Simulation summary

Q: What does PBEsol on r2SCAN geometries give for As on Ru's site at the I1 stacking fault on (0001) in Ru (space group P63/mmc) (remark: not checked against measurements; the reference site may not be converged)?
A: The segregation energy at the site closest to the fault plane (negative = bound) is -0.357 eV.

Q: What does PBEsol on r2SCAN geometries give for substitutional Mg on the Cu site at the (111) extrinsic stacking fault in Cu (space group Fm-3m) (remark: not checked against measurements)?
A: The segregation energy at the site closest to the fault plane (negative = bound) is -0.029 eV and the minimum segregation energy among sites near the fault, negative if attractive is -0.032 eV.

Q: What does PBEsol on rescaled r2SCAN geometries (VASP) give for Te_Si at the (4,4) quadruple Shockley stacking fault (4SSF) on (0001) in SiC (space group P63mc) (polytype 4H, Zhdanov numbers along the outward normal of the Si face, net charge 0) (remark: not checked against measurements)?
A: The ΔE_seg = E(site nearest fault plane) − E(bulk hexagonal site) is -0.176 eV and the segregation energy E_seg for the most favorable site near the fault (referenced to the hexagonal site in the bulk, negative values indicate attraction) is -0.340 eV.